| Crystal | Space group | Functional | Result |
|---|---|---|---|
| NiFe3Zr2 | Pmma | r²SCAN | ρ 7.69 g/cm³; energy above the convex hull of competing phases 47 meV atom⁻¹; E_coh per atom 5.22 eV per atom; DOS at the Fermi level 0.83 per eV per atom |
| Mo5MnCa4Ba10O30 | I4/m | r2SCAN+U | ρ 5.80 g/cm³; energy above the convex hull of competing phases 1 meV atom⁻¹ |
| AlGaGe2Se2 | R3m | r2SCAN+rVV10 | ρ 4.59 g/cm³; energy above the convex hull of competing phases 18 meV atom⁻¹; E_coh per atom 3.89 eV per atom |
| Na2Ca3Al8Te16 | P222 | r²SCAN | ρ 4.42 g/cm³; E_coh per atom 3.44 eV per atom |
| MoHfO4 | P21/c | r²SCAN | ρ 8.47 g/cm³; energy above the convex hull of competing phases 99 meV atom⁻¹; E_coh per atom 6.76 eV per atom |
| Rb2BaAu4 | R-3m | r²SCAN | ρ 6.69 g/cm³; energy above the convex hull of competing phases 18 meV atom⁻¹; E_coh per atom 2.98 eV per atom; DOS at the Fermi level 0.33 per eV per atom |
| SnNaTe | P-3m1 | r2SCAN+rVV10 | ρ 4.06 g/cm³; energy above the convex hull of competing phases 122 meV atom⁻¹; E_coh per atom 2.89 eV per atom; DOS at the Fermi level 0.08 per eV per atom |
| Sc2ZrPb3B4 | P-6m2 | r²SCAN | ρ 8.42 g/cm³; energy above the convex hull of competing phases 100 meV atom⁻¹; E_coh per atom 5.30 eV per atom; DOS at the Fermi level 0.40 per eV per atom |